| crystal | case | theory | remark | result |
|---|---|---|---|---|
| the gas-phase reaction SnMeCl3 → SnCl3 + Me | - | ωB97M(2)//PBE0-D3(BJ) | - | bond dissociation energy at 298 K (as an enthalpy) 293.7 kJ/mol |
| gas-phase reaction SbMe2(OSiMe3) → SbMe2 + OSiMe3 | - | ωB97M-V//PBE0-D3(BJ) | not checked against measurements | bond dissociation energy at 298 K (as an enthalpy) 360.8 kJ/mol; reaction Gibbs free energy at 298 K and 1 bar 308 kJ/mol; reaction Gibbs free energy at 500 K and 1 bar 270 kJ/mol; reaction Gibbs free energy at 700 K and 1 bar 233 kJ/mol |
| gas-phase reaction MgCl(OEt) → MgCl + OEt | - | r²SCAN-D4//PBE0-D3(BJ) | not checked against measurements | bond dissociation energy at 298 K (as an enthalpy) 363.6 kJ/mol |
| gas-phase reaction SiCp(NMe2)3 → SiCp(NMe2)2 + NMe2 | - | ωB97M(2)//PBE0-D3(BJ) | not checked against measurements | bond dissociation energy at 298 K (as an enthalpy) 410.0 kJ/mol |
| gas-phase reaction SiMe3(acac) → SiMe2(acac) + Me | acac: acetylacetonato | CCSD(T)//PBE0-D3(BJ) | - | bond dissociation energy at 298 K (as an enthalpy) 177.3 kJ/mol |
| gas-phase reaction CF3Cl → CF2Cl + F | - | PBE0-D3(BJ) | - | bond dissociation energy at 298 K (as an enthalpy) 495.1 kJ/mol; entropy of reaction at 298 K and 1 bar 159 J/(mol K) |
| gas-phase reaction ZnMe(OEt) → Zn(OEt) + Me | - | PBE0-D3(BJ) | the same calculation in ωB97M-V missed its lab check | bond dissociation energy at 298 K (as an enthalpy) 305.4 kJ/mol; entropy of reaction at 298 K and 1 bar 142 J/(mol K) |
| gas-phase reaction GeF4(thf) → GeF4 + THF | thf: tetrahydrofuran | ωB97M-V//PBE0-D3(BJ) | not checked against measurements | bond dissociation energy at 298 K (as an enthalpy) 58.0 kJ/mol; reaction Gibbs free energy at 298 K and 1 bar 12 kJ/mol; reaction Gibbs free energy at 500 K and 1 bar -20 kJ/mol; reaction Gibbs free energy at 700 K and 1 bar -52 kJ/mol |